Compound, Case, Theory, Remark, Result
"bare silicon (001) wafer surface, 2×1 reconstructed", "reaction AsH3(g) → AsH2* + H* (dissociative adsorption) at facing atoms of two dimer rows (bare Si and bare Si), 2.36 nm² cell", HSE06-D3(BJ)//r2SCAN+rVV10, not checked against measurements, E_ads of the unreacted molecule (negative = bound) -1.20 eV
α-cristobalite SiO2(101) with 4.9 single silanols per nm², "reaction O-SiH3* + H2O2 → O-SiH2(OH)* + H2O (oxidant's insertion; following O-H* + SiH3(NiPr2) → O-SiH3* + HNiPr2; the grafted Si is bonded to one O of the surface), 1.63 nm² cell", RPBE//r2SCAN+rVV10, not checked against measurements, "E_ads of the unreacted molecule (negative = bound) -0.25 eV; overall reaction energy, from separated reactants to separated products -4.54 eV; product-complex energy relative to the separated reactants (products adsorbed, not yet desorbed) -4.80 eV; E_des (product) 0.26 eV"